Simulation summary

crystal; space group; functional; result
Ti4Au; Fmmm; r2SCAN meta-GGA; volume 17.2 Å3/atom
ZnTiBr6; Fm-3m; DFT (PBEsol); lowest optical-branch frequency at the BZ center (negative for an imaginary mode) -53.51 cm-1